Computed values

HISS gives the (110) surface of Cs2NaTiF6 in Fm-3m (12.3 Å film) a largest spin moment on one atom of 0.784 μB.

HSE06 hybrid DFT predicts that Pd substituting for Ni in PtNiCu3 in C2 (1 in 7) has a density of states within about 0.4 eV of the Fermi level of 0.387 states/eV per atom.

r2SCAN meta-GGA predicts that a (11-20)-cut slab of CaCu2Al (about 10 Å thick) has a work function of 3.86 eV.

r2SCAN meta-GGA gives the (11-20) CaAg2Se2 surface in P-3m1, No. 164 (4.3 Å film) a calculated band gap of 1.64 eV.

DFT (PBEsol) gives the point defect Re_{Ti} in L12 TiRh3 (1 in 8) a substitution energy of 1.53 eV.

r2SCAN+rVV10+SOC gives Ba5Bi2P in P-1 a density of states within about 0.4 eV of the Fermi level of 0.573 states/eV per atom.

r2SCAN meta-GGA predicts that the point defect Vac_{Ni}^0 (next to 4 Co, 4 Fe and 4 Pt) in Fe3CoPt2Ni2 in Pmmm, No. 47 (32-atom cell) has a density of states within about 0.4 eV of the Fermi level of 0.600 states/eV per atom, a spin polarisation near the Fermi level of -57.80 %, a net spin moment of the cell of 52.78 μB and a largest spin moment on one atom of 3.244 μB.

r2SCAN+D3(BJ) predicts that a freestanding sheet of HfZr2S6 in P-31m, No. 162 (2 layers) has an ionization potential of 6.74 eV.

r2SCAN+rVV10 gives Sn5O6 in P21/c, No. 14 a lattice constant a of 13.54 Å, a lattice constant b of 4.845 Å, a lattice constant c of 5.771 Å and a β of the conventional cell of 91.94 °.

DFT (PBEsol) predicts that the (010) MgZn2Se2Te surface in Cm, No. 8 (8.3 Å film) has an ionization potential of 5.72 eV.

vdW-DF2 gives a neutral Zr-on-Ti antisite (site 1 of 4) in ZrTi4NbN6 in P3m1 (48-atom cell) (remark: doubtful: the cells may differ in a second way, such as a distortion that only some of them made, so their differences needn't come from the stated change) a density of states within about 0.4 eV of the Fermi level of 0.424 states/eV per atom.

PET-OMAD-S (machine-learned potential) predicts that Zn2Al3 in P-3m1, No. 164 has a volume of 15.6 Å³ per atom.